Calculated properties

Compound & Symmetry & Case & Functional & Remark & Result \\
\hline
cubic OsSi & Pm-3m & freestanding 2.97-nm-thick (111)-oriented thin film, atomic layers: 35, termination: Si on both faces & r2SCAN meta-GGA & - & g(EF), electronic density of states per atom at the Fermi level 0.153 states/(eV atom) \\
hexagonal VSi2 & P6222 & freestanding 0.41-nm-thick (10-11)-oriented thin film, 9 atomic planes, both surfaces truncated at the Si plane 0.60 Å above the next Si plane & r2SCAN meta-GGA & magnetic here, unlike the bulk, perhaps spuriously & g(EF), electronic density of states per atom at the Fermi level 0.407 states/(eV atom) \\
cubic Al & Fm-3m & random distribution of Ti on the Al sublattice, concentration of 5.8 per 100 host sites & DFT (PBEsol) & - & g(EF), electronic density of states per atom at the Fermi level 0.45 states/(eV atom) \\
Ir & Fm-3m & free-standing 5.12 nm thick (111) film, 23 atomic layers & PBEsol + non-self-consistent spin-orbit coupling on rescaled r2SCAN geometries & - & g(EF), electronic density of states per atom at the Fermi level 0.958 states/(eV atom) \\
hexagonal NbSi2 & P6222 & free-standing [0001] nanowire (d = 0.48 nm), wire stoichiometry Nb3Si5, 8 atoms in the 1D unit cell & PBEsol + non-self-consistent spin-orbit coupling on rescaled r2SCAN geometries & partly reconstructed from the ideal cut & g(EF), electronic density of states per atom at the Fermi level 0.314 states/(eV atom) \\
orthorhombic Co2Si & Pnma & randomly located silicon vacancy defects (V_Si), starting from ferromagnetic order, with defects on 36% of silicon positions, or 12.0 out of 100 sites in the crystal & r2SCAN on PBEsol geometries & any ferromagnetism of this host is weak, and may not be real; the lattice partly rebuilt itself on relaxing; a cell changed shape, which a film might not allow; not fully relaxed; this functional tends to overestimate metals' moments & g(EF), electronic density of states per atom at the Fermi level 0.71 states/(eV atom) \\
Pt2Si & I4/mmm & free-standing 1.09 nm diameter [100] nanowire, 24 atoms per repeat, as Pt16Si8 & PBEsol on rescaled r2SCAN geometries & - & g(EF), electronic density of states per atom at the Fermi level 0.544 states/(eV atom) \\
orthorhombic IrSi & Pnma & freestanding 1.26-nm-thick (001)-oriented thin film, slab of 16 atomic layers cleaved to leave Si 0.89 Å above the underlying Ir plane on each face & RPBE on rescaled r2SCAN geometries & - & g(EF), electronic density of states per atom at the Fermi level 0.467 states/(eV atom) \\
cubic Co & Fm-3m & freestanding 4-nm-thick (111)-oriented thin film, 20-atomic-layer-thick film & RPBE on rescaled PBEsol geometries & a lower magnetic state may have been missed & g(EF), electronic density of states per atom at the Fermi level 1.19 states/(eV atom) \\
hexagonal Re & P63/mmc & free-standing [0001] nanowire (d = 0.65 nm), periodic cell containing 10 atoms & PBEsol on rescaled r2SCAN geometries & - & g(EF), electronic density of states per atom at the Fermi level 0.837 states/(eV atom) \\
Mo & Im-3m & free-standing 1.18 nm thick (111) film, 13 atomic layers, with 5.8 H atoms/nm² adsorbed in an ordered layer on the top face & r2SCAN meta-GGA & - & density of states at the Fermi energy per conductor atom 0.673 states/(eV atom) \\
Cu & Fm-3m & randomly placed F atoms on Cu sites, 5.8 per 100 lattice sites & r2SCAN on PBEsol geometries & many defects may have changed form on relaxing & g(EF), electronic density of states per atom at the Fermi level 0.27 states/(eV atom) \\
cubic TaN & Fm-3m & free-standing [110] nanowire (d = 0.59 nm), wire stoichiometry Ta4N4, 8 atoms in the 1D unit cell & PBEsol on rescaled r2SCAN geometries & - & g(EF), electronic density of states per atom at the Fermi level 0.189 states/(eV atom) \\
cubic CoAl & Pm-3m & C atoms dispersed at random in the lattice interstices, c = 11.8/100 per lattice site, FM starting guess & r2SCAN on PBEsol geometries & a cell changed shape, which a film might not allow; not fully relaxed; this functional tends to overestimate metals' moments & g(EF), electronic density of states per atom at the Fermi level 0.30 states/(eV atom) \\
hexagonal Al3Ir & P63/mmc & free-standing [2-1-10] nanowire (d = 0.6 nm), wire stoichiometry Al6Ir2, 8 atoms in the 1D unit cell & r2SCAN meta-GGA & - & g(EF), electronic density of states per atom at the Fermi level 0.304 states/(eV atom) \\
Al3Ti & I4/mmm & free-standing 1.29 nm diameter [100] nanowire, D022 structure, 32 atoms per repeat, as Al24Ti8 & r2SCAN meta-GGA & magnetic here, unlike the bulk, perhaps spuriously & g(EF), electronic density of states per atom at the Fermi level 0.523 states/(eV atom) \\